Q: What does HSE06 give for oxygen vacancy near the interface of (0001)-oriented GaN with Al2O3 (Al2O3/GaN interface #2 (N-polar, (000-1)), 1.1 Å on the amorphous Al2O3 side, bonded to 3 Al) (remark: one site in one model; the defect moves or rebonds away from this site; this method missed its lab check)?
A: The isotropic Ga-69 hyperfine coupling of the atom with the most spin (charge state -1) is 1890.9 MHz.

Q: What does HSE06 give for near-interfacial V_O defect with one H atom added, a-HfO2 on a-In3GaZn2O8 (distance from interface 1 into the amorphous In3GaZn2O8: 0.5 Å) (remark: one site in one model; the passivant doesn't stay bonded at the defect; this method missed its lab check)?
A: The isotropic Ga-69 hyperfine coupling of the atom with the most spin (charge state +2) is 954.4 MHz.